First-principles data

compound	symmetry	system	method	result
K2Ir2Pt2GaAs3	C2	(010) surface	the study of adsorption in HSE06+D4 (starting from r2SCAN's structures)	HSE06+D4 adsorption energy of carbon 4.33 eV; HSE06-D4 adsorption energy of CH$_{3}$ 0.50 eV; HSE06-D4 adsorption energy of C relative to that of CH$_{3}$ 3.83 eV
Zn$_{7}$HfTaO$_{4}$N$_{5}$	#9	(010)-oriented surface	the study of adsorption in HSE06+D4 (starting from r2SCAN's structures)	HSE06+D4 adsorption energy of carbon 4.07 eV